First-principles data

- Ba2LaMnSe5 (Cmc2_1, orthorhombic), absolute temperature 300 K: r2SCAN+rVV10 median speed of heat-carrying phonons along the highest-κ direction 1.5 km/s, median phonon lifetime (heat-carrying modes, κ_max direction) 8.0 ps
- LiTaO2 (P6_3/mmc, hexagonal), absolute temperature 600 K: r²SCAN median speed of heat-carrying phonons along the highest-κ direction 3.0 km/s, median phonon lifetime (heat-carrying modes, κ_max direction) 4.2 ps
- SrP2O6 (P21/c), at 300 K: r²SCAN median speed of the phonons responsible for heat conduction along the hardest heat-flow direction 2.0 km/s, median τ of heat-carrying phonons along the direction of lowest κ 6.2 ps
- CsPaOS2 (P2_1/m, monoclinic), absolute temperature 300 K: r2SCAN+rVV10 median speed of heat-carrying phonons along the highest-κ direction 1.4 km/s, median phonon lifetime (heat-carrying modes, κ_max direction) 5.9 ps
- manganese phosphorus triselenide (MnPSe3) (R-3, rhombohedral), absolute temperature 300 K: r2SCAN+rVV10 median speed of heat-carrying phonons along the highest-κ direction 1.9 km/s, median phonon lifetime (heat-carrying modes, κ_max direction) 12 ps
- RbCuHfSe2S (Cmcm, orthorhombic), absolute temperature 300 K: r²SCAN median speed of the phonons responsible for heat conduction along the hardest heat-flow direction 1.1 km/s, median τ of heat-carrying phonons along the direction of lowest κ 12 ps
- scandium vanadate (ScVO4) (P2/c, monoclinic), absolute temperature 300 K: r²SCAN median speed of heat-carrying phonons along the highest-κ direction 3.0 km/s, median phonon lifetime (heat-carrying modes, κ_max direction) 0.72 ps
- CuAlP2Se6 (R3, rhombohedral), absolute temperature 300 K: r2SCAN+rVV10 median speed of the phonons responsible for heat conduction along the hardest heat-flow direction 1.4 km/s, median τ of heat-carrying phonons along the direction of lowest κ 25 ps
- Rb2CuVS4 (Fddd), at 600 K: r2SCAN+rVV10 median speed of heat-carrying phonons along the highest-κ direction 1.9 km/s, median phonon lifetime (heat-carrying modes, κ_max direction) 1.3 ps
- jeppeite (potassium hexatitanate), absolute temperature 300 K: r²SCAN median speed of heat-carrying phonons along the highest-κ direction 2.6 km/s, median phonon lifetime (heat-carrying modes, κ_max direction) 3.2 ps
- NaP2 (C2/m, monoclinic), absolute temperature 300 K: r²SCAN median speed of heat-carrying phonons along the highest-κ direction 2.6 km/s, median phonon lifetime (heat-carrying modes, κ_max direction) 2.5 ps
- calcium hexaborate (CaB6O10) (P2_1/c, monoclinic), absolute temperature 300 K: r²SCAN median speed of heat-carrying phonons along the highest-κ direction 3.0 km/s, median phonon lifetime (heat-carrying modes, κ_max direction) 5.4 ps
- CN (Pnnm, orthorhombic), absolute temperature 600 K: r²SCAN median speed of the phonons responsible for heat conduction along the hardest heat-flow direction 6.0 km/s, median τ of heat-carrying phonons along the direction of lowest κ 7.9 ps
- Se2S (C2), at 600 K: r2SCAN+rVV10 median speed of heat-carrying phonons along the highest-κ direction 1.9 km/s, median phonon lifetime (heat-carrying modes, κ_max direction) 2.3 ps
- MnGe2F6 (P21/c), at 300 K: r2SCAN+U median speed of heat-carrying phonons along the highest-κ direction 1.6 km/s, median phonon lifetime (heat-carrying modes, κ_max direction) 4.3 ps
- CsTmCdTe3 (Cmcm, orthorhombic), absolute temperature 300 K: r2SCAN+rVV10 median speed of the phonons responsible for heat conduction along the hardest heat-flow direction 0.71 km/s, median τ of heat-carrying phonons along the direction of lowest κ 14 ps
- Mg7FeSi4O16 (P-1, triclinic), absolute temperature 600 K: r2SCAN+U median speed of the phonons responsible for heat conduction along the hardest heat-flow direction 3.0 km/s, median τ of heat-carrying phonons along the direction of lowest κ 3.2 ps
- KCuHfS3 (Cmcm), at 300 K: r²SCAN median speed of the phonons responsible for heat conduction along the hardest heat-flow direction 1.4 km/s, median τ of heat-carrying phonons along the direction of lowest κ 14 ps
- CsGdCdSe3 (Cmcm, orthorhombic), absolute temperature 300 K: r2SCAN+rVV10 median speed of heat-carrying phonons along the highest-κ direction 1.2 km/s, median phonon lifetime (heat-carrying modes, κ_max direction) 9.4 ps
- AgIrTeO6 (P-31c, trigonal), absolute temperature 600 K: r²SCAN median speed of the phonons responsible for heat conduction along the hardest heat-flow direction 1.1 km/s, median τ of heat-carrying phonons along the direction of lowest κ 6.1 ps
- K2MnSe2 (Ibam), at 300 K: r2SCAN+rVV10 median speed of heat-carrying phonons along the highest-κ direction 1.5 km/s, median phonon lifetime (heat-carrying modes, κ_max direction) 6.4 ps
- Cu2FeF6 (P2_1/c, monoclinic), absolute temperature 300 K: r2SCAN+U median speed of heat-carrying phonons along the highest-κ direction 1.9 km/s, median phonon lifetime (heat-carrying modes, κ_max direction) 5.3 ps
- ZnSnO2 (C2/m, monoclinic), absolute temperature 300 K: r²SCAN median speed of heat-carrying phonons along the highest-κ direction 1.7 km/s, median phonon lifetime (heat-carrying modes, κ_max direction) 3.8 ps
- praseodymium oxybromide (PrOBr) (P4/nmm, tetragonal), absolute temperature 300 K: r2SCAN+rVV10 median speed of heat-carrying phonons along the highest-κ direction 1.9 km/s, median phonon lifetime (heat-carrying modes, κ_max direction) 7.3 ps